Compound & System & Method & Remark & Minimum nonbonded O(ads)···Si(surf) distance [Å] \\
\hline
Mo(CO)6 on bare, buckled-dimer Si0.5Ge0.5(100) with p(2×2) periodicity & molecular adsorbate, areal density 0.82 nm⁻² & r²SCAN+rVV10 & one random arrangement of the alloy; at best metastable, as a reacted form is lower in r2SCAN+rVV10 & 3.21 \\